First-principles data

Mg1 O1 (Fm-3m, #225), cleavage on the (211) plane, cleavage across an interplanar gap of 0.86 Å, exposing Mg and O atoms on each side by r²SCAN (remark: on a k-mesh that may miss the band edges) -> calculated band gap at large rigid separation 0.32 eV
PdSb2 (Pa-3), r2SCAN structure by PBEsol + Boltzmann transport with a constant mean free path (remark: the same calculation in r2SCAN missed its lab check) -> 295 K Hall concentration (unsigned, from the mean Hall coefficient) 1.21 ×10²² cm⁻³, Hall mobility per nm of mean free path at 295 K 1.88 cm² V⁻¹ s⁻¹
saddle point for Si migration into the Al/Ni-terminated (110) surface of NiAl, 1.4 Si atoms/nm², between its most stable site on the surface and that 2.15 to 4.3 Å deep by rev-vdW-DF2 -> lower transverse-mode frequency of silicon in the rigid-lattice approximation 362 cm^-1, wavenumber ν̃ of the higher of two localised Si modes across the path in a static lattice 446 cm^-1
Al(Me-amd)(C2H5)2(ads) → Al(C2H5)2(ads) + Me-amd(ads) on Al3Sc(111) (Al/Sc-terminated), Me-amd: N,N'-dimethylacetamidinate by harmonic transition-state theory on r2SCAN+rVV10//rev-vdW-DF2 (remark: the same calculation in rev-vdW-DF2 missed its lab check on barriers) -> log10(kf/s⁻¹) at 200 °C 11.1, log10(kf/s⁻¹) at 300 °C 11.4, log10(kf/s⁻¹) at 400 °C 11.7, 300 °C reverse rate constant per site at unit coverages, log10(k/s⁻¹) 7.7, log10 of the reactive sticking coefficient at 300 °C 0.0
gaseous BCl(AsH3)⁻, doublet, rearranged, anion of: (arsine)chloroboron by ωB97X-D3(BJ) -> ZPE 0.747 eV, lowest harmonic wavenumber ν̃_min 96 cm^-1, highest ν_harm 2530 cm^-1
a-GaZnO (Ga:Zn = 2:1), Zn atom (bonded to 4 O; 2.50 Å from the defect) at interstitial H (charge +1; as a hydroxyl; nearest metals Ga at 2.4 Å, Zn at 2.5 Å, Zn at 2.5 Å, Ga at 2.7 Å and Ga at 2.8 Å) by r²SCAN (remark: such values missed their lab check; a learned potential made the glass) -> ⁶⁷Zn quadrupolar coupling constant C_Q 20.7 MHz, quadrupole asymmetry parameter η 0.78
4H-SiC, Mo_i center, spin-polarized, total moment 1 μB at charge state +1 and 0 μB at charge state 0 by DD-r2SCAN (remark: such values missed their lab check) -> ΔE_rel at q = +1, initial geometry q = 0 0.42 eV, mean number of phonons emitted (Huang–Rhys factor) on relaxing in charge state +1 from the charge 0 geometry 8.1, ħΩ (charge +1, +1/0 configuration coordinate) 44 meV, ΔE_rel at q = 0, initial geometry q = +1 0.38 eV, mean number of phonons emitted (Huang–Rhys factor) on relaxing in charge state 0 from the charge +1 geometry 7.0, ħΩ (charge 0, +1/0 configuration coordinate) 47 meV
surface reaction CH3NH2_ads → CH3NH_ads + H_ads on single-crystal Ru(10-11) by RPBE//rev-vdW-DF2 (remark: not checked against measurements) -> ΔE_rxn (species adsorbed separately) -0.25 eV
gaseous GeMe3(SMe), name: (methanethiolato)trimethylgermane by ωB97X-D3(BJ) -> charge on the Ge atom from Hirshfeld population analysis (HPA) 0.38 e, net charge on each methyl ligand from Hirshfeld population analysis -0.07 e, Hirshfeld charge on the methanethiolato ligand -0.14 e
gas-phase dissociative ionization e⁻ + ZnMe2(PH3) → ZnMe(PH3) + CH3⁺ + 2 e⁻ by B2GP-PLYP-D3(BJ)//ωB97X-D3(BJ) (remark: not checked against measurements) -> thermochemical onset at 0 K 12.86 eV
amorphous InGaZnO4 quenched at 3 K/ps, O atom (bonded to 1 In and 2 Ga; to 2 In and 2 Ga without the defect; 3.87 Å from the defect) at interstitial H (charge -1; as a hydroxyl; nearest metals Ga at 2.4 Å, Ga at 2.4 Å, In at 2.6 Å, In at 2.7 Å and In at 2.9 Å) by HSE06 on r2SCAN geometries (remark: such values missed their lab check; a learned potential made the glass; metals trap two of the electrons, and in HSE06 such forms are almost never as stable as charge +1) -> C_Q(¹⁷O) -4.71 MHz
amorphous Al2O3 surface with an OH density of 7.2 nm⁻², reaction O-H* + MoO2Cl2 → O-MoO2Cl* + HCl at a full inhibitor layer of isopropanol (bound by iPrOH + OH* → C3H7O* + H2O; 3.6 per nm²), less one molecule per cell,, lateral cell area: 1.11 nm² by HSE06-D3(BJ)//r2SCAN+rVV10 (remark: not checked against measurements; one patch of a glass that a learned potential made; the slab has a lower form) -> apparent barrier (transition state vs. separated reactants) -0.24 eV, reaction barrier from the adsorbed state 1.08 eV, reaction energy from the separated reactants to the adsorbed products -0.66 eV, reaction energy including product desorption, relative to the separated reactants -0.44 eV
polar Pca2₁ phase of ZrO2 with 6.25 cat.% Ga and 6.25 cat.% Ta, cell relaxed to zero stress, single Zr28Ga2Ta2O64 SQS, all units switched together via the tetragonal structure by r2SCAN+rVV10 -> transition-state cell volume normalized per cation site 33.76 Å^3, calculated energy gap (at the transition state) 4.28 eV
gas-phase oxidative addition Ir(MeCp) + H2 → IrH2(MeCp) by PBE0-D3(BJ)//ωB97X-D3(BJ) (remark: the same calculation in ωB97M-V missed its lab check on transition metals' reaction enthalpies; strong spin-orbit coupling is left out) -> reaction enthalpy ΔHr (298 K) -264.2 kJ mol⁻¹
bare monoclinic WO3(001), ordered monolayer of the thiol C11H22S (R-SH → RS* + H*, R = undec-10-enyl, H* on a surface anion) by optB88-vdW on rev-vdW-DF2 geometries (remark: this kind of calculation missed its lab check; at one density or more, protons moved, so the layer isn't quite the equation's product) -> packing density with the lower energy per molecule (1.84 vs. 3.69) 3.69 molecules/nm²
Si(100)-2×1:Cl, with a single Cl on every dimer atom, reaction Cl* + PH3 → PH2* + HCl, lateral cell area: 1.18 nm² by HSE06-D3(BJ)//r2SCAN+rVV10 (remark: not checked against measurements) -> reaction energy including product desorption, relative to the separated reactants 0.34 eV
the aqueous equilibrium [Ru(H2O)6]²⁺ + C6H4N3⁻ ⇌ [Ru(C6H4N3)(H2O)5]⁺ + H2O, ligand, in any protonation state: benzotriazole by r2SCAN-D4/SMD//B3LYP-D4 with no outer waters (remark: the same calculation in ωB97M-V/SMD missed its lab check; the method's mean absolute error on like measurements is 8.8 log units) -> log K for binding at 25 °C 21.1
the reaction TiCl* → Ti* + Cl* on Si-terminated C49-TiSi2(021) (axes a < c < b) by rev-vdW-DF2 (remark: this method missed its lab check; the surface itself rearranges) -> ETS − EIS, with the adsorbed reactant as initial state 1.21 eV
half-Heusler MgPdSb, DFT-r2SCAN optimised crystal structure by HSE06 + Boltzmann transport with a constant relaxation time (remark: the same calculation in r2SCAN missed its lab check on Hall coefficients for a constant mean free path) -> ordinary Hall coefficient R0 in the weak-field limit at 295 K (negative for electron-like carriers) 1.70 ×10⁻¹⁰ m³/C
bilayer of α-In2Se3-type Ga2Se3 (fourfold side down) on α-In2Se3-type Ga2Se3 (fourfold side up) in AcBbA AbBcA stacking, sites labeled bottom to top, uppercase for anions and lowercase for cations by HSE06-D3(BJ) on r2SCAN+rVV10 geometries (remark: not checked against measurements; sensitive to the layer spacing, which this method didn't relax) -> ΔE_stack vs. AcBbA BcCaB 114.28 meV per unit cell
monoclinic Ga2O3, Re_Ga center, Wyckoff position 4i, 6-fold coordinated by O, average bond length 2.00 Å by HSE -> d_min(Re–O), q = +4 1.79 Å, Re off-site displacement, q = +4 0.04 Å, d_min(Re–O), q = +3 1.87 Å, Re off-site displacement, q = +3 0.01 Å, d_min(Re–O), q = +2 1.87 Å, Re off-site displacement, q = +2 0.04 Å
Al1 N1, As_Al center, charge -1, spin 1/2, about Cs symmetry, nucleus: Al with 4 N at 1.87 to 1.88 Å, 3.2 Å from the atom with the most spin, mean of 2 alike by PBEsol on HSE06 geometries (remark: this charge is never the stable one) -> ²⁷Al quadrupolar coupling constant 2.72 MHz, spin density integrated over the atom's Voronoi cell 0.004 electrons
gaseous HNCO, name: isocyanic acid by r2SCAN-D4//ωB97X-D3(BJ) (remark: not checked against measurements; the ion is at best metastable) -> vertical detachment energy of the anion 0.88 eV
α-quartz SiO2, (C_Si + O_i) complex, charge 0, C1 symmetry, local vibrational mode: the 4th highest of 5, in a phonon gap by r²SCAN (remark: its lab check passed, but had no case like this) -> change in harmonic wavenumber when the defect's carbon-12 atom is replaced by carbon-13 -7.9 cm^-1, Δω_harm (¹⁶O → ¹⁸O at the defect O) -2.1 cm^-1
unsupported 5-cation-layer (111) slab cleaved from ferroelectric o-HfO2 (Pca21), polar c axis, coverage of 4 HF per 45 Å² on each face by r2SCAN+rVV10 (remark: not checked against measurements) -> ratio of mid-film to bulk polar displacement along the bulk polar direction 77 %, magnitude of the in-plane relative cation–anion displacement in the middle of the slab 0.224 Å, polar displacement of cations relative to anions at the film center, toward the positive surface 0.066 Å
dissociative ionization of gaseous Sn(NH2)4 to Sn(NH2)3⁺ + NH2 + 2e⁻ by electron impact by ωB97M-V//ωB97X-D3(BJ) (remark: not checked against measurements; a structure keeps a stray imaginary mode) -> thermochemical onset at 0 K 9.70 eV
t-phase ZrO2 (P42/nmc) with 9.38% Sr (cation-site basis) and 4.69% compensating O vacancies (O-site basis), zero pressure, one Zr29Sr3O61 SQS by r2SCAN+rVV10 (remark: the tetragonal cell is distorted, and is tetragonal only on average; nearer to cubic than to tetragonal) -> average AIM (Bader) charge of Sr 1.60 e, average AIM (Bader) charge of Zr 2.69 e, average AIM (Bader) charge of O -1.35 e
the gas-phase ion-pair formation e⁻ + ZnH(OMe) → ZnH⁻ + OCH3⁺ (rearranged) + e⁻ by PBE0-D3(BJ)//ωB97X-D3(BJ) (remark: not checked against measurements) -> thermochemical onset at 0 K 10.07 eV
Mg-Ta co-doped h-BN-like AlN (25% Mg, 12.5% Ta of cation sites), constrained to be planar, film constrained in plane to the (0001) net of the wurtzite phase, equibiaxial strain 0%, alloy modeled by one Al30Mg12Ta6N48 SQS by GGA-PBEsol (remark: the same calculation in HSE06 missed its lab check) -> calculated energy gap (counting any defect levels) 0.66 eV
a free-standing (111) film of 3 cation layers cut from polar orthorhombic (Pca21) ZrO2, polar axis c, bare by HSE06 on r2SCAN+rVV10 geometries (remark: not checked against measurements; the k-mesh can miss a band edge) -> IP of the P+ surface 7.03 eV, ionisation energy I of the surface with negative bound charge 7.88 eV, electron affinity (positive polarization face) 2.29 eV, depth of the conduction band minimum below the vacuum level of the negative polar face 3.13 eV, calculated energy gap (counting any surface states) 4.75 eV
unsupported w-ZnO(10-10) film (P6_3mc, 6 cation layers), 2×1 lateral supercell (A = 34 Å²), top and bottom surfaces each carrying 1 H2O by r2SCAN+rVV10 (remark: not checked against measurements) -> ECN of cation layer 1 from each surface, averaged over the two sides 3.7, ECN of cation layer 2 from each surface, averaged over the two sides 4.0, ECN of cation layer 3 from each surface, averaged over the two sides 4.0
gas-phase dissociation PPhCl2 → PCl2 + Ph by r2SCAN-D4//ωB97X-D3(BJ) (remark: not checked against measurements) -> bond strength (BDE, 0 K) 3.10 eV